Computed values

At the r²SCAN+D3(BJ) level, C11H20N2Te3 (P1) (remark: doubtful) shows a hole effective mass (harmonic mean over directions) of 2.938 mₑ. At the PBEsol level, AgNaZnSiTe4 (I-4) shows a modulus of rigidity (Hill average) of 8.55 GPa, a Hill Young's modulus EH of 23.83 GPa, a C11 of 43.29 GPa, a C12 of 33.31 GPa and a C13 of 31.38 GPa. At the HSE06 level, monoclinic Ba2BiTaO6 (+1.5% biaxial strain parallel to (010)) shows a cell parameter a of 10.60 Å, a b-axis lattice constant of 5.963 Å, a c-axis lattice parameter of 6.185 Å, a calculated density of 7.916 g/cm³, an average nearest-neighbor distance of 2.182 Å and a shortest bond length from Ba to its first coordination sphere of 2.740 Å. At the PBEsol level, Ba5Ga5Sn (#187) (under biaxial strain of +3.6% in the (0001) plane, other dimensions fixed) shows a DOS within ~0.4 eV of EF of 0.443 states/eV per atom, a strain energy per atom of 17.37 meV atom⁻¹ and a ⟨σ∥⟩ (tension positive) of 2.210 GPa.